Calculated properties

rev-vdW-DF2 predicts that MoO2Br2(a) → MoOBr2(a) + O(a) on the Mo(321) surface with a preadsorbed oxygen density of 10.8 atoms/nm² (cell cross-section 1.11 nm^2) (remark: the barrier may be too high, as the path starts above the reactants' lowest state; the saddle has no imaginary mode on a rigid slab; the surface itself rearranges; the layer rearranges into a higher form than its reference, and a lower one may exist) has a transition-state Mo–O bond length for the bond being broken of 2.95 Å, a net Bader charge of the adsorbate at the transition state of -2.04 e and a change in forward activation energy on including zero-point energy of 0.00 eV.